At the MACE-MPA-0 (machine-learned potential) level, orthorhombic RbNa2AgO2 [Pnnm] (remark: without LO-TO splitting) shows a highest Γ-point phonon frequency of 526 cm-1.
At the DFT (PBEsol) level, Zn3SSe2 [Cmc21] shows a volume per atom of 21.3 Å³/atom.
At the DFT (PBEsol) level, Pt5Au [P4/mmm] shows a volume per atom of 15.3 Å³/atom.
At the r²SCAN+D3(BJ) level, monoclinic W2VS5Te [Cm] shows a DOS within ~0.2 eV of E_F of 0.150 states/eV per atom, a degree of spin polarisation around E_F of -20.38 % and a largest local spin magnetic moment μ_spin of 0.739 μB.
According to WC, rhombohedral ordered In0.5Ga0.5Se [R-3m] has a volume per atom of 22.4 Å³/atom.
According to PET-MAD-S 1.6+D3(BJ) (machine-learned potential), trigonal ordered In0.5Al0.5P [P3m1] (+3% biaxial strain in the (0001) plane) has an E(ε) − E(0) of 19.87 meV/atom and a half-trace of the in-plane stress tensor (compression negative) of 4.508 GPa.
At the MACE-MPA-0 (machine-learned potential) level, cubic MoGe [P2_13] (remark: without LO-TO splitting) shows a highest Γ-point phonon frequency of 257 cm-1.
At the rev-vdW-DF2 level, tetragonal CsAgC2 [P4/mmm] shows a CBM effective mass of 0.52 m0.